Computed values

We ran rev-vdW-DF2 on CH$_{3}$CH$_{2}$OH* → CH$_{3}$CH$_{2}$O* + H* on Cp-precovered Ru(0001) (1.9 Cp/nm²) (1.59 nm² cell) (remark: this method missed its lab check on clean surfaces' barriers; any barrier to entering the layer is left out) and found that its energy of the transition state relative to the gas-phase reactant is -0.16 eV.
When the reaction AlCl3* → AlCl2* + Cl* on Al/Ni-terminated NiAl(110) precovered with 7.5 Cl per nm² (0.94 nm² cell) is calculated with r2SCAN+rVV10//rev-vdW-DF2 (remark: the same calculation in rev-vdW-DF2 missed its lab check on clean surfaces' barriers; the barrier may be too high, as the path starts above the reactants' lowest state; the saddle has no imaginary mode on a rigid slab; any barrier to entering the layer is left out), the energy of the transition state relative to the gas-phase reactant is 0.21 eV.
When the splitting of SiCl$_{3}$CH$_{2}$CHCH$_{2}$* into CH$_{2}$CHCH$_{2}$* and SiCl$_{3}$* on the CoSi$_{2}$(111) surface with silicon as the outermost layer is calculated with RPBE//rev-vdW-DF2, the energy of the transition state relative to the gas-phase reactant is 2.17 eV.
We ran optB88-vdW//rev-vdW-DF2 on CH$_{3}$CH(CH$_{3}$)OH* → CH$_{3}$C(CH$_{3}$)OH* + H* on Ir(111) precovered with 11.6 F/nm² (1.03 nm² cell) (remark: the same calculation in rev-vdW-DF2 missed its lab check on clean surfaces' barriers; the barrier may be too low, as DFT didn't follow the whole path; any barrier to entering the layer is left out) and found that its energy of the transition state relative to the gas-phase reactant is -1.78 eV.
When the decomposition of adsorbed Al(CH$_{3}$)$_{3}$ to adsorbed Al(CH$_{3}$)$_{2}$ and CH$_{3}$ over the rhodium (111) surface with 7.0 preadsorbed CH$_{3}$ per square nanometer (1.01 nm² cell) is calculated with RPBE//rev-vdW-DF2 (remark: the saddle has no imaginary mode on a rigid slab; the saddle is mainly another motion than the bond's breaking), the energy of the transition state relative to the gas-phase reactant is 2.25 eV.
We ran RPBE//rev-vdW-DF2 on the elementary step SiBrCl$_{3}$* → SiCl$_{3}$* + Br* over the silicon-terminated (021) facet of C49-phase TiSi$_{2}$ (axis convention a < c < b) (remark: the saddle is mainly another motion than the bond's breaking) and found that its energy of the transition state relative to the gas-phase reactant is 1.17 eV.
We ran optB88-vdW//rev-vdW-DF2 on NH$_{3}$* → NH$_{2}$* + H* on Cp-precovered Mo(110) (1.7 Cp/nm²) (1.75 nm² cell) (remark: the same calculation in rev-vdW-DF2 missed its lab check on clean surfaces' barriers; any barrier to entering the layer is left out) and found that its energy of the transition state relative to the gas-phase reactant is -0.12 eV.
We ran r2SCAN+rVV10//rev-vdW-DF2 on the surface reaction SiCl$_{4}$_ad → SiCl$_{3}$_ad + Cl_ad on Si-terminated MoSi$_{2}$(112) (tetragonal phase) in the presence of 7.3 coadsorbed N per nm² (1.24 nm² cell) (remark: the same calculation in rev-vdW-DF2 missed its lab check on clean surfaces' barriers; the layer has a lower arrangement that the search missed; the surface itself rearranges; may include a further rebuilding of the surface) and found that its energy of the transition state relative to the gas-phase reactant is 0.38 eV and its energy of the transition state less that on the clean surface, both relative to the gas is -0.15 eV.
When WO$_{2}$(ads) → WO(ads) + O(ads) on Si-terminated tetragonal WSi$_{2}$(112) is calculated with RPBE//rev-vdW-DF2, the energy of the transition state relative to the gas-phase reactant is -3.53 eV.
When the decomposition of chemisorbed or physisorbed AlH(CH$_{3}$)$_{2}$ to surface-bound Al(CH$_{3}$)$_{2}$ and H on Al/Ir-terminated IrAl(110) is calculated with r2SCAN+rVV10//rev-vdW-DF2 (remark: the same calculation in rev-vdW-DF2 missed its lab check; it probably has a faster way to split), the energy of the transition state relative to the gas-phase reactant is -2.89 eV.
We ran optB88-vdW//rev-vdW-DF2 on the reaction Cu(acac)2* → Cu(CH3C(O)CHC(CH2)O)(acac)* + H* on Al-terminated θ-CuAl2(001) precovered with 1.1 acac per nm² (1.83 nm² cell, acac: acetylacetonate) (remark: the same calculation in rev-vdW-DF2 missed its lab check on clean surfaces' barriers) and found that its energy of the transition state relative to the gas-phase reactant is -4.37 eV.
When cleavage of hydrogen from surface-bound CH$_{3}$CCH, with CH$_{2}$CCH and H both staying adsorbed, on RuAl(100) terminated by aluminum is calculated with r2SCAN+rVV10//rev-vdW-DF2 (remark: the same calculation in rev-vdW-DF2 missed its lab check), the energy of the transition state relative to the gas-phase reactant is -0.01 eV.
When the H dissociation step SiH$_{3}$OC(CH$_{3}$)(CHC(CH$_{3}$)(O))(ad) → SiH$_{2}$OC(CH$_{3}$)(CHC(CH$_{3}$)(O))(ad) + H(ad) on the Si-terminated RhSi(011) slab (MnP-type bulk cell with b < a < c) is calculated with rev-vdW-DF2 (remark: this method missed its lab check; the saddle is mainly another motion than the bond's breaking), the energy of the transition state relative to the gas-phase reactant is -1.84 eV.
We ran RPBE//rev-vdW-DF2 on SiH$_{3}$I(ads) → SiH$_{3}$(ads) + I(ads) on Si-terminated IrSi(011) (axes b < a < c) (remark: the saddle has no imaginary mode on a rigid slab; it probably has a faster way to split; the saddle is mainly another motion than the bond's breaking) and found that its energy of the transition state relative to the gas-phase reactant is 0.24 eV.
When the reaction SiH2I2* → SiH2I* + I* on Si-terminated PtSi(011) (axes b < a < c) precovered with 6.3 Cl per nm² (1.58 nm² cell) is calculated with optB88-vdW//rev-vdW-DF2 (remark: the same calculation in rev-vdW-DF2 missed its lab check on clean surfaces' barriers; the barrier may be too high, as the path starts above the reactants' lowest state; the layer rearranges into a higher form than its reference, and a lower one may exist), the energy of the transition state relative to the gas-phase reactant is 1.22 eV.